O-site Cl dopant in low-density a-InGaZnO4 (5.53 g/cc), charge +1, as a chloride ion, with Cl bonded to Ga at 2.25 Å, In at 2.56 Å; r²SCAN (remark: a learned potential made the glass); harmonic wavenumber of the highest localised defect vibration (host immobilised): 320 cm-1; Bader charge on that Cl atom: -0.63 e
a-InGaZnO (In:Ga:Zn = 4:2:3) with one O atom replaced by F, charge +1, as a fluoride ion, with F bonded to In at 2.16 Å, Zn at 2.29 Å, In at 2.34 Å, In at 2.38 Å; r²SCAN (remark: a learned potential made the glass); harmonic wavenumber of the highest localised defect vibration (host immobilised): 380 cm-1; Bader charge on that F atom: -0.81 e
substitutional Cl on the O site in amorphous In-Zn-O (In:Zn = 2:1), charge +1, as a chloride ion, with Cl bonded to In at 2.53 Å, In at 2.57 Å, In at 2.88 Å; r²SCAN (remark: a learned potential made the glass); harmonic wavenumber of the highest localised defect vibration (host immobilised): 297 cm-1; Bader charge on that Cl atom: -0.68 e
interstitial F in amorphous In-Ga-Zn oxide (In:Ga:Zn = 2:1:1), charge -1, as a fluoride ion, with F bonded to Ga at 2.10 Å, In at 2.22 Å, Zn at 2.26 Å; r²SCAN (remark: a learned potential made the glass); harmonic wavenumber of the highest localised defect vibration (host immobilised): 359 cm-1; Bader charge on that F atom: -0.82 e
a-InGaZnO (In:Ga:Zn = 4:1:1) with one O atom replaced by F, defect charge +1, fluoride anion with In–F bonds of 2.08 Å, 2.28 Å and 2.61 Å; r²SCAN (remark: a learned potential made the glass); harmonic wavenumber of the highest localised defect vibration (host immobilised): 442 cm-1; Bader charge on that F atom: -0.80 e
a-In-Zn-O (In:Zn = 1:5) containing an F_i defect, defect charge -1, fluoride anion with Zn–F bonds of 1.99 Å, 2.15 Å and 2.15 Å; r²SCAN (remark: a learned potential made the glass); harmonic wavenumber of the highest localised defect vibration (host immobilised): 346 cm-1; Bader charge on that F atom: -0.79 e
a-In-Ga-O (In:Ga = 2:1) containing an F_i defect, charge state -1, fluoride ion, bond lengths F–Ga 1.98 Å and F–In 2.25 Å; r²SCAN (remark: a learned potential made the glass); harmonic wavenumber of the highest localised defect vibration (host immobilised): 370 cm-1; Bader charge on that F atom: -0.80 e
a-InGaZnO (In:Ga:Zn = 2:2:1) with one O atom replaced by F, charge -1, as a fluoride ion, with two electrons trapped near it, with F bonded to In at 2.18 Å, In at 2.27 Å, In at 2.37 Å, Zn at 2.48 Å; r²SCAN (remark: a learned potential made the glass; in a larger cell the conduction band may take its electrons); harmonic wavenumber of the highest localised defect vibration (host immobilised): 392 cm-1; Bader charge on that F atom: -0.81 e
a-InGaZnO (In:Ga:Zn = 1:3:2) with one O atom replaced by Cl, charge +1, as a chloride ion, with Cl bonded to Ga at 2.22 Å, Zn at 2.39 Å; r²SCAN (remark: a learned potential made the glass); harmonic wavenumber of the highest localised defect vibration (host immobilised): 319 cm-1; Bader charge on that Cl atom: -0.63 e
substitutional N on the O site in amorphous In-Ga-O (In:Ga = 1:2), charge -1, as a nitride ion, with N bonded to Ga at 1.88 Å, Ga at 1.89 Å, Ga at 2.06 Å, Ga at 2.14 Å; r²SCAN (remark: a learned potential made the glass); harmonic wavenumber of the highest localised defect vibration (host immobilised): 778 cm-1; Bader charge on that N atom: -1.62 e
interstitial O in amorphous In-Ga-Zn oxide (In:Ga:Zn = 2:3:1), charge -2, as an oxide ion, with O bonded to Ga at 1.92 Å, Zn at 1.93 Å, In at 2.14 Å; r²SCAN (remark: a learned potential made the glass); harmonic wavenumber of the highest localised defect vibration (host immobilised): 592 cm-1; Bader charge on that O atom: -1.30 e
one absorbed water molecule (undissociated or split into a hydroxyl pair) in an amorphous oxide with cation ratio In:Ga:Zn = 5:1:6, charge 0, as two hydroxyls, with O bonded to Zn at 2.06 Å, In at 2.23 Å, In at 2.42 Å, and O bonded to Zn at 1.93 Å, Zn at 1.98 Å, Zn at 2.13 Å; r²SCAN (remark: a learned potential made the glass); harmonic wavenumber of the highest localised defect vibration (host immobilised): 3242 cm-1; average net Bader charge on that O: -1.31 e
substitutional F on the O site in amorphous In-Ga-O (In:Ga = 1:1), charge -1, as a fluoride ion, with two electrons trapped near it, with F bonded to In at 2.35 Å, In at 2.35 Å, In at 2.55 Å; r²SCAN (remark: a learned potential made the glass; in a larger cell the conduction band may take its electrons; the ion has left its site, so it's more like an interstitial near a neutral vacancy); harmonic wavenumber of the highest localised defect vibration (host immobilised): 256 cm-1; Bader charge on that F atom: -0.82 e
N on O's site in amorphous In-Ga-Zn oxide (In:Ga:Zn = 2:1:3), charge -1, as a nitride ion, with N bonded to In at 2.12 Å, In at 2.16 Å, In at 2.16 Å, In at 2.22 Å; r²SCAN (remark: a learned potential made the glass); harmonic wavenumber of the highest localised defect vibration (host immobilised): 589 cm-1; Bader charge on that N atom: -1.52 e
a-InGaZnO (In:Ga:Zn = 3:1:1) with one O atom replaced by F, charge +1, as a fluoride ion, with F bonded to Ga at 1.95 Å, In at 2.32 Å, In at 2.42 Å, In at 2.61 Å; r²SCAN (remark: a learned potential made the glass); harmonic wavenumber of the highest localised defect vibration (host immobilised): 378 cm-1; Bader charge on that F atom: -0.81 e
Cl on O's site in amorphous Ga-Zn oxide (Ga:Zn = 1:1), charge -1, as a chloride ion, with two electrons trapped near it, with Cl bonded to Ga at 2.29 Å, Zn at 2.38 Å, Ga at 2.69 Å; r²SCAN (remark: a learned potential made the glass); harmonic wavenumber of the highest localised defect vibration (host immobilised): 288 cm-1; Bader charge on that Cl atom: -0.63 e
a-InGaZnO (In:Ga:Zn = 3:2:1) with one O atom replaced by F, charge -1, as a fluoride ion, with two electrons trapped near it, with F bonded to Ga at 1.90 Å, In at 2.28 Å, In at 2.30 Å; r²SCAN (remark: a learned potential made the glass; in a larger cell the conduction band may take its electrons); harmonic wavenumber of the highest localised defect vibration (host immobilised): 440 cm-1; Bader charge on that F atom: -0.81 e
Cl interstitial in amorphous In-Ga-Zn-O (In:Ga:Zn = 5:1:3), charge -1, as a chloride ion, with Cl bonded to Zn at 2.24 Å, Zn at 2.62 Å, In at 2.64 Å; r²SCAN (remark: a learned potential made the glass); harmonic wavenumber of the highest localised defect vibration (host immobilised): 282 cm-1; Bader charge on that Cl atom: -0.65 e
F on O's site in amorphous In-Zn oxide (In:Zn = 1:1), charge +1, as a fluoride ion, with F bonded to Zn at 2.07 Å, In at 2.17 Å, In at 2.26 Å; r²SCAN (remark: a learned potential made the glass); harmonic wavenumber of the highest localised defect vibration (host immobilised): 404 cm-1; Bader charge on that F atom: -0.81 e
a-InGaZnO (In:Ga:Zn = 1:1:4) with one O atom replaced by F, charge +1, as a fluoride ion, with F bonded to Ga at 2.05 Å, In at 2.22 Å, Zn at 2.46 Å; r²SCAN (remark: a learned potential made the glass); harmonic wavenumber of the highest localised defect vibration (host immobilised): 314 cm-1; Bader charge on that F atom: -0.80 e
O interstitial in amorphous In-Ga-Zn-O (In:Ga:Zn = 10:1:1), charge -2, as an oxide ion, with O bonded to Ga at 1.97 Å, In at 2.12 Å, In at 2.18 Å, In at 2.28 Å; r²SCAN (remark: a learned potential made the glass); harmonic wavenumber of the highest localised defect vibration (host immobilised): 531 cm-1; Bader charge on that O atom: -1.31 e
F on O's site in amorphous Ga-Zn oxide (Ga:Zn = 1:2), charge +1, as a fluoride ion, with F bonded to Ga at 1.92 Å, Zn at 2.20 Å, Zn at 2.21 Å; r²SCAN (remark: a learned potential made the glass); harmonic wavenumber of the highest localised defect vibration (host immobilised): 422 cm-1; Bader charge on that F atom: -0.79 e
substitutional Cl on the O site in amorphous In-Ga-O (In:Ga = 1:5), charge -1, as a chloride ion, with two electrons trapped near it, with Cl bonded to Ga at 2.32 Å, Ga at 2.32 Å; r²SCAN (remark: a learned potential made the glass; in a larger cell the conduction band may take its electrons); harmonic wavenumber of the highest localised defect vibration (host immobilised): 324 cm-1; Bader charge on that Cl atom: -0.63 e
substitutional Cl on the O site in amorphous In-Zn-O (In:Zn = 5:1), charge +1, as a chloride ion, with Cl bonded to In at 2.57 Å, In at 2.58 Å; r²SCAN (remark: a learned potential made the glass); harmonic wavenumber of the highest localised defect vibration (host immobilised): 270 cm-1; Bader charge on that Cl atom: -0.66 e